Calculated properties

a-HfO₂ slab with 6.7 surface OH per nm², reaction C2H5S2* + H* → ethanedithiol at a full inhibitor layer of 1,2-ethanedithiol (bound by ethanedithiol + OH* → C2H5S2* + H2O; 3.3 per nm²), 1.19 nm² of surface per supercell
functional: transition-state theory on HSE06-D3(BJ)//r2SCAN+rVV10
remark: r2SCAN+rVV10 missed its lab check on layers' densities and losses; one patch of a glass that a learned potential made; the loss may only thin the layer
log10 of the site-normalised net rate (s⁻¹) at 150 °C, parallel reactions not considered: -5.0
log10 of the site-normalised net rate (s⁻¹) at 250 °C, parallel reactions not considered: -0.5
log10 of the site-normalised net rate (s⁻¹) at 350 °C, parallel reactions not considered: 2.4
log10 of the site-normalised net rate (s⁻¹) at 450 °C, parallel reactions not considered: 4.6

methylated amorphous SiO2 (a model of SiOCH), with 2.8 Si-CH3 and 1.4 OH per nm², reaction Ru(acac)2(CO)2 → Ru(acac)2(CO)* + CO (Ru(acac)2(CO)2 = bis(acetylacetonato)dicarbonylruthenium) at a full inhibitor layer of acetic acid (bound by AcOH + OH* → C2H3O2* + H2O; 0.7 per nm²), 1.45 nm² cell, gas at 10 Pa
functional: transition-state theory on ωB97M-V//r2SCAN+rVV10
remark: not checked against measurements; crowded by its periodic images; one patch of a glass that a learned potential made; the slab may have a lower form; with estimated vibrations
log10 of the site-normalised net rate (s⁻¹) at 150 °C, parallel reactions not considered: -12.0
log10 of the site-normalised net rate (s⁻¹) at 250 °C, parallel reactions not considered: -10.3
log10 of the site-normalised net rate (s⁻¹) at 350 °C, parallel reactions not considered: -9.2

clean TiN(100), reaction MoCl5 → MoCl4* + Cl* at a full inhibitor layer of p-toluidine (bound by toluidine → C7H8N* + ½ H2; 5.6 per nm²), 1.78 nm² supercell, gas pressure 10 Pa
functional: transition-state theory on r2SCAN+rVV10
remark: not checked against measurements; from a constrained structure, not a true saddle; the adsorbed precursor is ionized, so this holds only at about one per cell; the final products' energy is unknown; the top may be a constrained point on the way into the layer; with estimated vibrations
log10 of the site-normalised net rate (s⁻¹) at 250 °C, parallel reactions not considered: -58.7
log10 of the site-normalised net rate (s⁻¹) at 400 °C, parallel reactions not considered: -46.1
log10 of the site-normalised net rate (s⁻¹) at 550 °C, parallel reactions not considered: -38.1

bare W(110), reaction HfCp2Cl2 → C10H9Cl2Hf* + H* (by C-H scission; HfCp2Cl2 = dichlorobis(cyclopentadienyl)hafnium) at a full inhibitor layer of aniline (bound by aniline → C6H6N* + ½ H2; 2.7 per nm²), less one molecule per cell,, 1.48 nm² cell, gas at 10 Pa
functional: transition-state theory on r2SCAN+rVV10
remark: not checked against measurements; assumes that the H is carried off; with estimated vibrations
log10 of the site-normalised net rate (s⁻¹) at 150 °C, parallel reactions not considered: 4.1
log10 of the site-normalised net rate (s⁻¹) at 250 °C, parallel reactions not considered: 4.1
log10 of the site-normalised net rate (s⁻¹) at 350 °C, parallel reactions not considered: 4.0